Formula	Space group	Case	Method	Remark	Result
Na6SbP	I41/amd	-	HSE06	-	calculated direct band gap 1.14 eV; calculated band gap including spin-orbit coupling 1.04 eV; density 2.57 g/cm^3; E$_{compound}$ − E$_{competing}$ phases 42 meV atom⁻¹
CaNi$_{4}$Sn	F$\bar{4}$3m, cubic	-	r²SCAN	-	rigidity modulus 43 GPa; Young's modulus E 117 GPa
CoZn3	Pm-3m	(110) surface	r²SCAN+rVV10	-	E$_{surf}$ 1.82 J/m²
Nd$_{3}$O$_{16}$Pa$_{4}$Pm	P$\bar{4}$m2, tetragonal	-	r²SCAN	4f moments left out	total magnetic moment per atom 0.00 Bohr magnetons per atom
N$_{3}$Sc$_{2}$Ti	P4/nmm, tetragonal	(001) face	r²SCAN	-	E$_{surf}$ 1.31 J/m²
Bi$_{2}$MgNiY	R3m, rhombohedral	(01$\bar{1}$8) face	r²SCAN	-	adsorption energy of intact H$_{2}$ (r²SCAN) -0.52 eV
Hf5Ru8In5	Cmmm	-	r²SCAN	-	E$_{compound}$ − E$_{competing}$ phases 68 meV atom⁻¹; electronic density of states at the Fermi level N(E$_{F}$) 0.23 per eV per atom
Fe$_{2}$IrRu	Fm$\bar{3}$m, cubic	-	r²SCAN	-	max. atomic moment 3.29 Bohr magnetons; saturation magnetic polarisation J$_{s}$ 0.00 T; Fermi-level spin polarization magnitude 0.00 %; energy of the lowest non-ferromagnetic order relative to the ferromagnetic state -43.8 meV per magnetic atom
CdMg$_{5}$S$_{6}$	C2/m, monoclinic	-	r²SCAN	-	rigidity modulus 53 GPa; Young's modulus E 130 GPa
L10 PtZn	P4/mmm, tetragonal	(101) face	GGA-PBEsol	-	E$_{vac}$ − E$_{F}$ 5.10 eV
AsCd$_{3}$PSe$_{2}$Sn	Pmm2, orthorhombic	-	HSEsol	-	calculated band gap E$_{g}$ 0.57 eV
Ag$_{5}$Cs$_{10}$MnTa$_{4}$Te$_{20}$	Fddd, orthorhombic	-	r²SCAN+rVV10	the magnetic order is undecided	total magnetic moment per atom 0.05 Bohr magnetons per atom
Al$_{2}$IrMg	P4/mmm, tetragonal	-	r²SCAN+rVV10	-	density 6.93 g/cm^3; E$_{compound}$ − E$_{competing}$ phases 213 meV atom⁻¹; cohesive energy of the solid 4.67 eV per atom; electronic density of states at the Fermi level N(E$_{F}$) 0.35 per eV per atom
FeGeMn	Pnma, orthorhombic	-	r²SCAN	-	enthalpy of formation -0.16 eV per atom
La$_{2}$NiO$_{6}$Sn	P2$_{1}$/c, monoclinic	-	r²SCAN+U	-	calculated direct band gap 3.70 eV
Hg$_{5}$Os$_{3}$Re$_{2}$Ti$_{6}$	Pmmm, orthorhombic	-	r²SCAN+rVV10	-	average volume per atom 17.7 Å3/atom